First-principles data

Within r2SCAN+rVV10, LiSrInAs2 in C2/m, #12 is found to have a first-neighbor distance r(Li–As) of 2.54 Å, a first-neighbor distance r(In–As) of 2.60 Å and a first-neighbor distance r(Sr–As) of 3.08 Å.
Within r2SCAN+rVV10, EuSnBr4 in R-3m, #166 is found to have a first-neighbor distance r(Eu–Br) of 3.00 Å and a first-neighbor distance r(Sn–Br) of 3.00 Å.